thermal ALD of Ni on Ni(111) from Ni(CH2CHCH2)Cp, then N2H4, doses: 10 Pa for 2 s then 100 Pa for 10 s, with 5 s purges; a mean-field microkinetic model on optB88-vdW//rev-vdW-DF2 (worse than guessing on published processes) (remark: this model missed its lab check; the model has no sink for the precursor's carbon, so any that stays limits growth; saturation is unsure, as dense layers rebuild the surface); lowest temperature of the ALD window (scanned from 50 to 400 °C) 325 °C
thermal ALD of Mo on Mo(110) from Mo(CH2CHCHCH2)3, then O2, then H2, doses: 10 Pa for 2 s then 100 Pa for 10 s then 100 Pa for 10 s, with 5 s purges; a mean-field microkinetic model on RPBE//rev-vdW-DF2 (worse than guessing on published processes) (remark: this model missed its lab check; depends on steps whose barriers are unknown; the precursor already loosens a ligand as it lands; the model has no sink for the precursor's carbon, so any that stays limits growth; saturation is unsure, as dense layers rebuild the surface); lowest temperature of the ALD window (scanned from 50 to 400 °C) 300 °C